A Si dangling bond (backed by two Si and one Ge, a model of the Pb1 centre) near the interface of SiO$_2$ on fully strained Si$_{0.75}$Ge$_{0.25}$(001) (a$_∥$ = a_Si) (in the Si$_{0.75}$Ge$_{0.25}$, 1.0 Å away from interface 1) was studied in DFT-r2SCAN (remark: one site in one model; one charge is only metastable; the same calculation in HSE06 failed its lab check on Si and SiC), where its transition level above valence band of Si0.75Ge0.25 (+1/0) equals -0.34 eV.